First-principles data

Formula & Space group & Case & Functional & Average volume per atom [Å³/atom] \\
\hline
In4AlP5 & R3m & -2% uniaxial strain along [0001] & PBEsol & 24.1 \\
AlGa2In3N6 & P3m1, no. 156 & +0.5% uniaxial deformation along [0001] & PET-MAD-S 1.6+D3(BJ) (machine-learned potential) & 13.2 \\